bond breaking in a free MgF molecule to give neutral Mg and F atoms / CCSD(T)//ωB97X-D3(BJ) (remark: not checked against measurements) / 0 K bond dissociation energy: 4.51 eV
amorphous phase of In-Ga-Zn-O with 1:3:2 cation stoichiometry, Ga atom (with a share of the trapped electrons; neighbours O at 1.89, 1.90 and 1.99 Å; nearest metal Ga at 2.45 Å; 3.46 Å from the defect) at interstitial H (charge -1; as a hydroxyl; nearest metals Ga at 2.4 Å, Zn at 2.7 Å, Ga at 2.9 Å, In at 3.1 Å and In at 3.2 Å) / r2SCAN meta-GGA (remark: a learned potential made the glass; metals trap two of the electrons, and in HSE06 such forms are almost never as stable as charge +1; includes a lasting rearrangement of the glass) / Δn_s in the atomic sphere relative to the same atom without the defect: 0.18
Ta(CH₃)F₄* → TaF₄* + CH₃* on Al-terminated Al₃Ta(110) / harmonic transition-state theory on RPBE//rev-vdW-DF2 / log₁₀ of the forward rate constant k_f (s⁻¹) at 200 °C: 10.5 / log₁₀ of the forward rate constant k_f (s⁻¹) at 300 °C: 10.8 / log₁₀ of the forward rate constant k_f (s⁻¹) at 400 °C: 11.1 / log10 k_b (s⁻¹ per site, unit coverages) at 300 °C: 6.4
surface decomposition of Hf(NH₂)* to Hf* + NH₂* on the mixed Hf/N termination of HfN(100) / rev-vdW-DF2 (remark: this method missed its lab check; the program warned about an electronic state) / intrinsic activation energy of the surface step, from the adsorbed reactant: 1.21 eV